First-principles data

When Zn/Si co-substituted GaN in the layered hexagonal phase, kept flat, with cation-site fractions of 8.33% and 8.33%, respectively (in-plane lattice fixed to that of wurtzite (0001) at +2% biaxial strain, one Ga40Zn4Si4N48 special quasirandom structure) is calculated with DFT-LDA (remark: not checked against measurements), the relative energy with respect to the wurtzite film is 451.0 meV per formula unit.
We ran DFT-LDA on layered hexagonal Al0.75Sc0.25N, held flat, with Si substituted on 6.25% of cation sites and 2.08% of cation sites left vacant for charge compensation (in-plane lattice fixed to that of wurtzite (0001) at +2% biaxial strain, one Al32Sc12Si3N48 special quasirandom structure) (remark: not checked against measurements) and found that its relative energy with respect to the wurtzite film is 127.3 meV per formula unit.
We ran DFT (PBEsol) on Ca/Zr co-substituted GaN in the layered hexagonal phase, kept flat, with cation-site fractions of 16.7% and 16.7%, respectively (in-plane lattice fixed to that of wurtzite (0001) at -2% biaxial strain, one Ga32Ca8Zr8N48 special quasirandom structure) (remark: not checked against measurements) and found that its relative energy with respect to the wurtzite film is 383.3 meV per formula unit.
When layered hexagonal (held flat) AlN with Zn on 16.7% of the cation sites and Si on 16.7% of the cation sites (clamped to the wurtzite phase's (0001) plane at +1% biaxial strain, one quasi-random Al32Zn8Si8N48 cell) is calculated with HSE06 on r²SCAN+rVV10 geometries (remark: not checked against measurements), the relative energy with respect to the wurtzite film is 446.6 meV per formula unit.